Computed values

Within ωB97M-V without VV10//ωB97X-D3(BJ), gaseous Ti(NH2)4 (name: tetraamidotitanium) (remark: not checked against measurements) is found to have a mean static electronic polarizability ⟨α⟩ of 11.7 Å^3.

Within PBEsol ΔSCF on r²SCAN+rVV10 geometries, a surface N atom (bonded to 2 Si, and to Si of the adsorbate; 1.4 Å below the adsorbate-free surface's top heavy atom) beside the adsorbed product of the step N-H* + N-SiH3* → (N)2SiH2* + H2 (earlier: SiH3(NiPr2) binds at N-H and loses NiPr2 as HNiPr2) on β-Si3N4(0001) with 6.0 NH2 and 6.0 NH per nm² (coverage 0.67 per nm²) (remark: its lab check passed, but had no case like this; the product may have lower forms) is found to have a N 1s BE (vs. E$_{vac}$ of the adsorbate-free surface, one-point calibration to experiment) of 400.94 eV and a ΔBE(N 1s) vs. the substrate peak of 0.38 eV.

FeB-type TiB was studied in RPBE (remark: not checked against measurements), where its electron-phonon mass enhancement parameter λ equals 0.277, its transport electron-phonon coupling constant λ$_{tr}$ along a equals 0.287, its transport e-ph coupling strength in the b direction, λ$_{tr}$,b equals 0.345, its transport electron-phonon coupling constant λ$_{tr}$ along c equals 0.297 and its ω$_{log}$ equals 37.2 meV.

gaseous Ge(OH)2 (name: dihydroxogermanium) was studied in r²SCAN-D4//ωB97X-D3(BJ) (remark: not checked against measurements), where its VIE equals 10.06 eV, its adiabatic ionisation energy equals 9.52 eV, its AEA equals 0.18 eV and its E(neutral) − E(anion) at the anion's equilibrium geometry equals 0.64 eV.

An O atom (bonded to 1 In and 2 Ga; 1.86 Å from the defect) at interstitial H (charge +1; as a hydroxyl; nearest metals Ga at 2.6 Å, In at 2.6 Å, Ga at 2.7 Å, In at 2.8 Å and In at 3.0 Å) in amorphous In-Ga-Zn-O (In:Ga:Zn = 2:3:1) was studied in HSE06 on r²SCAN geometries (remark: such values missed their lab check; a learned potential made the glass; the sign means little, as η is near 1), where its C_Q(¹⁷O) equals 4.29 MHz.

Within ωB97M-V//ωB97X-D3(BJ), the reaction Ta(OH)$_{3}$(g) + e⁻ → Ta(OH)$_{2}$⁻(g) + OH(g) (remark: not checked against measurements) is found to have a thermochemical threshold at 0 K of 4.86 eV.

Within r²SCAN + T-matrix and Boltzmann transport, the point defect Mg$_{\mathrm{i}}$ in BN (space group F$\bar{4}$3m) (charge +2, no free-carrier scattering) (remark: this method missed its lab check on dopants that give free carriers; the defect's scattering is probably a little low) is found to have a lattice thermal conductivity κ$_{L}$ (300 K, 1e17 defects/cm³) of 811 W/(m·K), a phonon heat conductivity for 1 × 10¹⁸ defects per cubic centimetre at 300 K of 780 W/(m·K), a lattice thermal conductivity κ$_{l}$ (300 K, 1e19 defects/cm³) of 609 W/(m·K), a lattice thermal conductivity (LTC) with 1 × 10^20 defects/cm^3 at T = 300 K of 294 W/(m·K) and a lattice thermal conductivity at 300 K for a defect concentration of 1 × 10²¹ cm⁻³ of 110 W/(m·K).

Within RPBE//rev-vdW-DF2, the reaction of adsorbed RhCl(CO)$_{2}$ with adsorbed SiCl$_{3}$ to form adsorbed Rh(CO)$_{2}$ and SiCl$_{4}$ on silicon-terminated RhSi(011) (MnP-type structure with b < a < c) (remark: the path may rise further; only an estimate, as no saddle converged) is found to have an activation energy E$_{a}$ (reference: reactants adsorbed separately) of 0.34 eV.

the reaction CH3CH(CH3)NCHC* → CH3C(CH3)NCHC* + H* on Si-terminated CoSi2(111) was studied in rev-vdW-DF2 (remark: not checked against measurements), where its energy of reaction with all species adsorbed separately equals 0.41 eV.

Within CCSD(T)//PBE0-D3(BJ), the gas-phase reaction TiH(NMe2)3 → Ti(NMe2)3 + H (remark: not checked against measurements) is found to have an enthalpy of bond dissociation at 298 K of 299.2 kJ/mol.

the second intermediate in the aqueous cleavage of the Sn-O bond of Sn(OH)3-OGa(OH)2(H2O) (a cluster model of an oxide of In, Ga, Zn or Sn, such as IGZO or ITO) by H2O2 (keeping its O-O bond) (3 further explicit waters, etchant at 1 mol/L, a path on which the metal first binds the new group; at this point: with the bond whole and a new group other than water on the metal) was studied in ωB97M-V/SMD//B3LYP-D4, where its Sn-O Wiberg bond order (bond to the leaving group) equals 0.41, its IAO-derived charge of the tin center equals 1.96 e and its q$_{IAO}$(leaving O) equals -0.84 e.

Within r²SCAN on r²SCAN+rVV10 geometries, one He atom in ZrSiO$_{4}$ (amorphous) (at one cell's bottleneck, in a ring of 5 Zr, 4 Si and 9 O atoms, centred 2.05 Å from the nearest atom of the undisturbed glass, closest contact He to O 2.22 Å) (remark: the same calculation in r2SCAN+rVV10 missed its lab check on average over such films; a learned potential made the glass) is found to have a permeation barrier (highest point on the lowest-barrier path through the glass, relative to the free gas) of 0.53 eV and a diffusion energy barrier ΔE$_{diff}$ (top of the easiest pathway through the glass, with the lowest-energy site as zero) of 0.45 eV.

Within r²SCAN+rVV10, the reaction RuCp2 → C10H9Ru* + H* (by C-H scission; RuCp2 = bis(cyclopentadienyl)ruthenium) at a full inhibitor layer of (dimethylamino)trimethylsilane (bound by SiMe3(NMe2) → SiC5H14N* + ½ H2; 1.9 per nm²), less one molecule per cell, on bare Ru(0001) (1.57 nm² cell) (remark: other bonds change too; the inhibitors move aside, over an unknown barrier) is found to have a Bader charge of the reacting Ru atom at the transition state of 0.09 e, a Bader charge of the reacting C atom at the transition state of -0.28 e and a Bader charge of the reacting H atom at the transition state of -0.05 e.

Within rev-vdW-DF2, Mo2N (space group I41/amd) (remark: not checked against measurements; has imaginary modes) is found to have a harmonic formation enthalpy at 298 K relative to solid Mo and gaseous N$_{2}$ at 1 bar of -0.381 eV per atom.

The reaction Mo(MeCp)(CO)2(NO) → Mo(MeCp)(CO)(NO)* + CO* (Mo(MeCp)(CO)2(NO) = dicarbonyl(methylcyclopentadienyl)(nitrosyl)molybdenum) at a full inhibitor layer of (dimethylamino)trimethylsilane (bound by SiMe3(NMe2) → SiC5H14N* + ½ H2; 2.0 per nm²) on clean W(110) surface (1.48 nm² cell, gas at 10 Pa) was studied in transition-state theory on r²SCAN+rVV10 (remark: not checked against measurements; from a constrained structure, not a true saddle; other bonds change too; the inhibitors move aside, over an unknown barrier; the top may be a constrained point on the way into the layer; with estimated vibrations), where its log10(net TOF / s⁻¹) at 150 °C, without competing reactions equals -2.4, its log10(net TOF / s⁻¹) at 250 °C, without competing reactions equals -2.3 and its log10(net TOF / s⁻¹) at 350 °C, without competing reactions equals -2.2.

Within transition-state theory on rev-vdW-DF2//r²SCAN+rVV10, MoCl5 adsorbed on a full inhibitor layer of p-toluidine (bound by toluidine → C7H8N* + ½ H2; 2.0 per nm²) on clean Mo(110) surface (1.54 nm² cell) (remark: not checked against measurements; the adsorbed precursor is ionized, so this holds only at about one per cell; with estimated vibrations) is found to have an Arrhenius activation energy of molecular desorption at 400 °C of 2.42 eV, a base-10 logarithm of the rate constant for desorption of the intact molecule in s⁻¹ at 250 °C of -6.5, a base-10 logarithm of the rate constant for desorption of the intact molecule in s⁻¹ at 400 °C of -1.3 and a base-10 logarithm of the rate constant for desorption of the intact molecule in s⁻¹ at 550 °C of 2.0.